First-principles data

Calculations on SrGaSi (P-6m2) with PBE yield a density of 4.24 g/cm³, an energy above competing phases of -26 meV/atom, a cohesive energy of 3.39 eV/atom and a states at Fermi level of 0.37 per eV per atom. With r2SCAN, we obtain for NaMnAs (P4/nmm) a density of 4.13 g/cm³, an energy above competing phases of -173 meV/atom and a cohesive energy of 3.07 eV/atom. When it is measured, the density is 4.09 g/cm³ (Cu2Sb type, measured density). Calculations on LiIn3As2Se2 (P-4m2) with r2SCAN yield a density of 5.00 g/cm³, an energy above competing phases of 7 meV/atom and a cohesive energy of 3.16 eV/atom. With r2SCAN, we obtain for tetragonal PbTl₄Na₃ (I4̄2d, tetragonal) a density of 8.11 g/cm³, an energy above competing phases of 44 meV/atom, a cohesive energy of 1.91 eV/atom and a states at Fermi level of 0.44 per eV per atom. Calculations on PbVO3 (P4mm) with r2SCAN+U yield a density of 7.42 g/cm³ and an energy above competing phases of 13 meV/atom. Calculations on cubic V₂SiO₄ (Fd3̄m, cubic) with PBE yield a density of 4.62 g/cm³, an energy above competing phases of 163 meV/atom and a cohesive energy of 6.14 eV/atom. Calculations on RbMgAs (P4/nmm) with PBE yield a density of 3.46 g/cm³ and a cohesive energy of 2.41 eV/atom. Calculations on orthorhombic CuScSi (Pnma, orthorhombic) with r2SCAN yield a density of 4.87 g/cm³, an energy above competing phases of -42 meV/atom, a cohesive energy of 4.89 eV/atom and a states at Fermi level of 0.30 per eV per atom. Measurements on CuScSi (Pnma) find a density of 4.81 g/cm³ (TiNiSi type, X-ray density, X-ray diffraction). Calculations on triclinic MoCoBr₆ (P1, triclinic) with r2SCAN+U+rVV10 yield a density of 4.69 g/cm³ and an energy above competing phases of 53 meV/atom. Calculations on γ-aluminum oxide hydroxide (Cmc2₁, orthorhombic) with r2SCAN yield a density of 3.11 g/cm³, an energy above competing phases of 6 meV/atom and a cohesive energy of 5.39 eV/atom. Measurements on AlO(OH) (phase not stated) find a density of 3.03 g/cm³. With r2SCAN, we obtain for hexagonal HgCmF₅ (P6₃/mmc, hexagonal) a density of 9.41 g/cm³, an energy above competing phases of 34 meV/atom and a cohesive energy of 4.33 eV/atom. Calculations on Fe12GaN4 (Im-3) with r2SCAN yield a density of 7.12 g/cm³, an energy above competing phases of 128 meV/atom, a cohesive energy of 4.61 eV/atom and a states at Fermi level of 0.40 per eV per atom. Calculations on monoclinic Ag₂Se (silver(I) selenide) (C2/c, monoclinic) with r2SCAN yield a density of 7.97 g/cm³, an energy above competing phases of 25 meV/atom, a cohesive energy of 2.86 eV/atom and a states at Fermi level of 0.02 per eV per atom. Experimentally, Ag2Se (P212121) has a cohesive energy of 2.91 eV per atom (heats of formation). Experimentally, Ag2Se (orthorhombic, P212121) has a density of 8.237 g/cm³ (293 K, X-ray diffraction). With r2SCAN, we obtain for orthorhombic Ru₂SrGeSi (Fdd2, orthorhombic) a density of 6.51 g/cm³, a cohesive energy of 5.24 eV/atom and a states at Fermi level of 0.22 per eV per atom. Calculations on triclinic CdHg₂Se₂Cl₂ (P1, triclinic) (no spin) with PBE yield a density of 5.82 g/cm³ and a cohesive energy of 1.91 eV/atom. Calculations on tetragonal Pt₂Sm₂Sb (P4/mbm, tetragonal) with PBE yield a density of 11.50 g/cm³, an energy above competing phases of 99 meV/atom and a states at Fermi level of 0.66 per eV per atom. With r2SCAN+D4, we obtain for monoclinic S₇O (heptasulfur monoxide) (P2₁, monoclinic) a density of 2.14 g/cm³ and an energy above competing phases of 67 meV/atom. Calculations on AuS2Br (C2/m) with r2SCAN+rVV10 yield a density of 6.13 g/cm³, an energy above competing phases of 84 meV/atom and a cohesive energy of 2.87 eV/atom. Calculations on rhombohedral Cu₁₄Pd₃La₂ (R3̄m, rhombohedral) with r2SCAN yield a density of 8.78 g/cm³, an energy above competing phases of 62 meV/atom, a cohesive energy of 4.11 eV/atom and a states at Fermi level of 0.33 per eV per atom. Calculations on rhombohedral Ni₂LiO₄ (R3̄m, rhombohedral) with r2SCAN+U yield a density of 4.78 g/cm³ and an energy above competing phases of 26 meV/atom. With r2SCAN, we obtain for monoclinic ScYSi₂O₇ (C2, monoclinic) a density of 3.75 g/cm³, an energy above competing phases of -1 meV/atom and a cohesive energy of 6.87 eV/atom. Calculations on orthorhombic V₃GeN (Cmcm, orthorhombic) with r2SCAN yield a density of 6.78 g/cm³, an energy above competing phases of 15 meV/atom, a cohesive energy of 5.34 eV/atom and a states at Fermi level of 0.73 per eV per atom. Calculations on LiV2F6 (P42/mnm) with r2SCAN yield a density of 3.69 g/cm³, an energy above competing phases of -22 meV/atom, a cohesive energy of 5.03 eV/atom and a states at Fermi level of 0.31 per eV per atom. Calculations on triclinic VBr₃ (vanadium tribromide) (P1̄, triclinic) with r2SCAN+U yield a density of 4.10 g/cm³ and an energy above competing phases of -58 meV/atom. When VBr3 (R-3) is measured, the density is 4.2 g/cm³ (293 K, pyknometry). Calculations on cubic ordered Ta₀.₂₅Nb₀.₇₅ (Fm3̄m, cubic) with PBE yield a density of 10.50 g/cm³, an energy above competing phases of 1 meV/atom, a cohesive energy of 7.27 eV/atom and a states at Fermi level of 1.47 per eV per atom. Calculations on trigonal RbAlSe₂O₈ (P3̄m1, trigonal) with r2SCAN yield a density of 3.46 g/cm³, an energy above competing phases of 62 meV/atom and a cohesive energy of 4.12 eV/atom. With r2SCAN, we obtain for orthorhombic CoFe₂B (Pnma, orthorhombic) a density of 7.74 g/cm³, an energy above competing phases of 128 meV/atom, a cohesive energy of 5.18 eV/atom and a states at Fermi level of 0.52 per eV per atom. Calculations on monoclinic TiI₃Br (Pc, monoclinic) with r2SCAN+D4 yield a density of 4.56 g/cm³ and an energy above competing phases of 27 meV/atom. With PBEsol, we obtain for orthorhombic Nb₂N₃ (Pnma, orthorhombic) a density of 7.72 g/cm³ and a states at Fermi level of 0.26 per eV per atom. With r2SCAN, we obtain for rhombohedral Ga₂S₃ (gallium sesquisulfide) (R3m, rhombohedral) a density of 3.77 g/cm³, an energy above competing phases of 68 meV/atom and a cohesive energy of 3.65 eV/atom. Experimentally, Ga2S3 (Cc) has a cohesive energy of 3.92 eV per atom (heats of formation). Experimentally, Ga2S3 (α, monoclinic, Cc) has a density of 3.74 g/cm³. With r2SCAN+U, we obtain for orthorhombic UCoO₃ (Pnma, orthorhombic) a density of 9.61 g/cm³. Calculations on hexagonal CeBaN₂ (P6₃/mmc, hexagonal) with PBE yield a density of 6.81 g/cm³, an energy above competing phases of -71 meV/atom and a cohesive energy of 5.25 eV/atom.